First-principles data

Crystal, Symmetry, Case, Method, Remark, Result
KGdCuO3, C2/m, "temperature: 300, mass of: K, mass: 133.0", "Boltzmann equation in the hybrid HSE06, with K's mass set to 133", without scattering by spins, "BTE-calculated LTC along the b axis at 300 K using the HSE06 hybrid functional with one element assigned a different mass 6.20 W/m·K; lattice thermal conductivity along the c axis at 300 K (BTE, HSE06) with the atomic mass of one element altered 2.17 W/m·K"
Hf2GaN, P63/mmc, "temperature: 300, mass of: N, mass: 56.0", "Boltzmann equation in the hybrid HSE06, with N's mass set to 56", "without scattering by electrons; metallic, and in good metals electrons carry most of the heat; the lattice part leaves out scattering by electrons, so may be too high", "BTE-calculated LTC along the b axis at 300 K using the HSE06 hybrid functional with one element assigned a different mass 13.11 W/m·K; lattice thermal conductivity along the c axis at 300 K (BTE, HSE06) with the atomic mass of one element altered 9.39 W/m·K"
orthorhombic CrVO4, -, "temperature: 300, grain: 50, mass of: Cr, mass: 300.0", "Boltzmann equation in the hybrid HSE06, with Cr's mass set to 300", without scattering by spins, "BTE-calculated LTC along the b axis at 300 K using the HSE06 hybrid functional with one element assigned a different mass 22.32 W/m·K; lattice thermal conductivity along the c axis at 300 K (BTE, HSE06) with the atomic mass of one element altered 28.78 W/m·K; mean LTC at 300 K and 50 nm grain size from BTE calculations with the HSE06 hybrid functional after changing one element's atomic mass 6.47 W/m·K"
Y2NiMnO6, P2_1/c, "temperature: 300, mass of: Y, mass: 114.8", "Boltzmann equation in the hybrid HSE06, with Y's mass set to 114.8", without scattering by spins, "BTE-calculated LTC along the b axis at 300 K using the HSE06 hybrid functional with one element assigned a different mass 6.57 W/m·K; lattice thermal conductivity along the c axis at 300 K (BTE, HSE06) with the atomic mass of one element altered 7.17 W/m·K"
double perovskite Ba2NiMoO6, -, "temperature: 300, mass of: Ba, mass: 87.6", "Boltzmann equation in the hybrid HSE06, with Ba's mass set to 87.6", without scattering by spins, "BTE-calculated LTC along the b axis at 300 K using the HSE06 hybrid functional with one element assigned a different mass 6.78 W/m·K; lattice thermal conductivity along the c axis at 300 K (BTE, HSE06) with the atomic mass of one element altered 6.78 W/m·K"
Zr3Al3N, Fd-3m, "temperature: 300, mass of: Zr, mass: 178.5", "Boltzmann equation in the hybrid HSE06, with Zr's mass set to 178.5", "without scattering by electrons; metallic, and in good metals electrons carry most of the heat; the lattice part leaves out scattering by electrons, so may be too high", "BTE-calculated LTC along the b axis at 300 K using the HSE06 hybrid functional with one element assigned a different mass 5.70 W/m·K; lattice thermal conductivity along the c axis at 300 K (BTE, HSE06) with the atomic mass of one element altered 5.70 W/m·K"
CsNiFeF6, Imma, "temperature: 300, mass of: Cs, mass: 12.0", "Boltzmann equation in the hybrid HSE06, with Cs's mass set to 12", without scattering by spins, "BTE-calculated LTC along the b axis at 300 K using the HSE06 hybrid functional with one element assigned a different mass 2.09 W/m·K; lattice thermal conductivity along the c axis at 300 K (BTE, HSE06) with the atomic mass of one element altered 1.90 W/m·K"
VO, Pmmn, "temperature: 300, grain: 20, mass of: O, mass: 32.0", "Boltzmann equation in the hybrid HSE06, with O's mass set to 32", without scattering by spins, "BTE-calculated LTC along the b axis at 300 K using the HSE06 hybrid functional with one element assigned a different mass 61.03 W/m·K; lattice thermal conductivity along the c axis at 300 K (BTE, HSE06) with the atomic mass of one element altered 52.58 W/m·K; mean LTC at 300 K and 20 nm grain size from BTE calculations with the HSE06 hybrid functional after changing one element's atomic mass 20.83 W/m·K"